1. Hf4C2S in R-3m: r²SCAN real part of the dielectric constant at a wavelength of 633 nm -0.81, ε″(633 nm) 15
2. C2 Ge1 S1 V4 in P-6m2, hexagonal: r²SCAN real part of the dielectric constant at a wavelength of 633 nm -4.8, ε″(633 nm) 16
3. Fe3 Mo2 Ni1 in P6₃/mmc, hexagonal: r²SCAN real part of the dielectric constant at a wavelength of 633 nm -2.8, ε″(633 nm) 34
4. Ag2 Ca3 Pd2 in Cmmm, orthorhombic: r²SCAN real part of the dielectric constant at a wavelength of 633 nm -4.7, ε″(633 nm) 9.1
5. Al1 Co1 Mn1 Rh1 in F-43m, cubic: r²SCAN real part of the dielectric constant at a wavelength of 633 nm 8.3, ε″(633 nm) 28
6. AuAsTe in Cm: r²SCAN+rVV10 real part of the dielectric constant at a wavelength of 633 nm -8.9, ε″(633 nm) 18
7. Co1 Fe4 Si1 in P4/mmm, tetragonal: r²SCAN real part of the dielectric constant at a wavelength of 633 nm -0.17, ε″(633 nm) 30
8. Al1 La1 Ni1 Pt1 in R3m, rhombohedral: r²SCAN real part of the dielectric constant at a wavelength of 633 nm -7.2, ε″(633 nm) 19